Computed values

In the lab, Cu3AsS4 (enargite, Pmn21) shows a formation enthalpy of -179 kJ/mol (298.15 K). According to r2SCAN-L, monoclinic Cu₃AsS₄ [Pm, No. 6] (remark: doubtful: it includes the strain energy of another functional's geometry) has a ΔHf of -0.2 eV/atom. At the SCAN+rVV10 level, Fe4Pd4Pt5 [I4/m] (remark: doubtful: it includes the strain energy of another functional's geometry) shows a ΔHf of -0.3 eV/atom. At the PET-OMat-S (machine-learned potential) level, monoclinic PtHf₂Si₂ [C2/m, No. 12] shows a ΔHf of -1.0 eV/atom. At the rMS-RPBEl level, trigonal MnP₂Se₂ [P3̄m1, No. 164] (remark: doubtful: it includes the strain energy of another functional's geometry) shows a ΔHf of 0.2 eV/atom.